monoclinic intermetallic Ag8Zn4In in C2/m, no. 12 was studied in r2SCAN meta-GGA, where its ε′(633 nm) equals -17 and its imaginary part of the dielectric function at 633 nm equals 13.